First-principles data

Compound, Space group, Case, Method, Result
tetragonal TaOsAl, No. 129, -, r²SCAN, orientationally averaged coefficient of linear thermal expansion αL at room temperature from fully quasiharmonic r²SCAN calculations 6.5 ×10⁻⁶ K⁻¹; degree of cancellation of the positive thermal expansivity contribution by negative-γ phonon modes at room temperature (r2SCAN meta-GGA) 0.0 %
triclinic CuCdGeSi₂As₅, No. 1, -, HSE, calculated Eg^dir 0.89 eV; density ρ 5.04 g/cm3
monoclinic Rb₂ZrS₂F₂, No. 12, -, r2SCAN+rVV10, magnetic moment 0.00 μB/atom
trigonal LiCd₂Cl₅, No. 156, -, r2SCAN+D4, atomic volume 24.1 A^3/atom
monoclinic VO(PO₄), No. 12, -, r2SCAN+rVV10, energy relative to competing phases 44 meV/atom
monoclinic SbOBr, No. 4, -, r2SCAN+D4, E_form -1.11 eV/atom
hexagonal Lu₂Ni₂I, No. 194, -, r2SCAN+rVV10, atomic volume 21.7 A^3/atom
RaB2C2, I4/mcm, -, r²SCAN, E_form -0.19 eV/atom
orthorhombic Y₂NiPo₆, No. 38, -, r2SCAN+rVV10, flat-surface absorptance averaged over the solar spectrum 41 %; plasmonic quality factor −ε1/ε2 at 633 nm 0.00; optical reflectivity at a wavelength of 633 nm 53 %
CaSiH, Cmcm, -, r²SCAN, "line resistivity at 8 nm linewidth and 300 K (square cross-section, r2SCAN) 26.7 uOhm cm"
orthorhombic Ga(NH₃)H₃, No. 31, -, HSE06+D3, calculated bandgap 6.16 eV
1T-LiTiS2, P-3m1, -, r²SCAN, density ρ 3.04 g/cm3
PaO(IO4), P21, -, HSE, calculated Eg^dir 4.31 eV; bandgap calculated with spin–orbit coupling (SOC) 3.96 eV
orthorhombic NaAuSe, No. 63, -, HSE, calculated Eg^dir 2.80 eV
tetragonal RbNa₂O(OH), No. 107, -, r²SCAN, density ρ 3.22 g/cm3; energy relative to competing phases 26 meV/atom
SrCaAs2O7, C2, start: r²SCAN, GW (G0W0@r2SCAN), calculated bandgap 6.87 eV